Calculated properties

PBEsol run on O interstitial at the Σ9 (221)[1-10] symmetric tilt GB of NiAl (CsCl structure), solute coverage 1.35 atoms/nm² (remark: not checked against measurements; a lower structure may exist) finished: minimum E_seg with respect to an equivalent bulk NiAl site (negative if bound) = -1.84 eV